Simulation summary

We ran r2SCAN+rVV10 on the rubidium thallium sulfide RbTlS4 (P1, #1) and found that its energy of formation is -0.51 eV/atom.
We ran vdW-DF-cx on the hafnium telluride HfTe2 (P-3m1, #164) and found that its energy of formation is -0.81 eV/atom.
We ran r2SCAN+rVV10 on Hf2Se (P4/nmm) and found that its energy of formation is -0.88 eV/atom.
We ran DFT (r2SCAN) on the palladium telluride PdTe5 (P-3m1, #164) and found that its energy of formation is -0.10 eV/atom.
We ran DFT (r2SCAN) on the indium niobium oxide InNb3O9 (P2_1, #4) and found that its energy of formation is -2.63 eV/atom.
When zinc-blende GeC (F-43m) is calculated with DFT (r2SCAN), the energy of formation is 0.37 eV/atom.
When Co5Al6 intermetallic (Immm, #71) is calculated with DFT-PBEsol, the energy of formation is -0.55 eV/atom.
When Cr1 O16 Pt3 S4 (P-1, #2) is calculated with DFT (r2SCAN), the energy of formation is -1.12 eV/atom.